Y2AlInO6 [Cm] was studied in DFT-HSE06 (remark: doubtful: it includes the strain energy of another functional's geometry), where its YInO3–YAlO3 mixing energy (P63cm endmembers as reference) equals -4.030 meV per atom.